DFT results

| Compound | Space group | Method | Result |
|---|---|---|---|
| CaP3O9 | C222_1, #20 | DFT-r2SCAN | elastic stiffness C44 12.7 GPa; elastic stiffness C55 24.5 GPa; elastic stiffness C66 22.9 GPa |
| orthoferrite EuFeO3 | Pnma | r2SCAN+U | elastic stiffness C11 259 GPa; elastic stiffness C12 143 GPa; elastic stiffness C13 134 GPa; elastic stiffness C22 299 GPa; elastic stiffness C23 131 GPa; elastic stiffness C33 281 GPa |
| Ca4PdO6 | R-3c, #167 | DFT-r2SCAN | elastic stiffness C11 179 GPa; elastic stiffness C12 84.6 GPa; elastic stiffness C13 76.5 GPa; elastic stiffness C33 255 GPa; elastic stiffness C44 72.7 GPa; elastic stiffness C14 13.6 GPa |
| Na2Ca3Ta2O9 | R32, #155 | DFT-r2SCAN | elastic stiffness C11 111 GPa; elastic stiffness C12 22.7 GPa; elastic stiffness C13 42.7 GPa; elastic stiffness C33 262 GPa; elastic stiffness C44 37.5 GPa; elastic stiffness C14 -5.3 GPa |